First-principles data

compound & method & remark & transition-state energy for penetration relative to the free atom [eV] & energy change from an adatom on the pristine sheet to the transition state for crossing the sheet [eV] \\
\hline
lone niobium atom on a free-standing one-layer h-BN membrane with a 21.8° pentagon/heptagon tilt grain boundary of the N-N bonded type & RPBE on r2SCAN+rVV10 geometries & the same calculation in r2SCAN+rVV10 missed its lab check; the highest hop lies on one face, not in the crossing & 0.42 & 0.88 \\